## HfNbCN (P4/mmm), +1% biaxial strain in the (001) plane
PBEsol results
strain normal to the (001) plane: -0.425 %

## CdRbSb (P4/nmm, #129), (001)-plane biaxial strain: +1.2%
r2SCAN results
strain normal to the (001) plane: -1.004 %

## ZrHfO4 (P-4m2), +1% biaxial strain in the (001) plane
PBE results
strain normal to the (001) plane: -0.392 %

## rutile-type O$_2$Zr, (001)-plane biaxial strain: -2.25%
PBEsol results
strain normal to the (001) plane: 1.592 %

## KLaMg2O4 (P4/mmm), -1.5% biaxial strain in the (001) plane
PBEsol results
strain normal to the (001) plane: 0.654 %

## GePtSiTi (Pmc2$_1$, #26), (001)-plane biaxial strain: +3%
r2SCAN results
strain normal to the (001) plane: -3.223 %

## CuAu-ordered GaInP$_2$ (P-4m2, #115), (001)-plane biaxial strain: +2%
PBE results
strain normal to the (001) plane: -1.907 %

## Al$_2$BiLaO$_6$ (P4$_2$/mcm, #132), (001)-plane biaxial strain: -2%
r2SCAN results
strain normal to the (001) plane: 1.776 %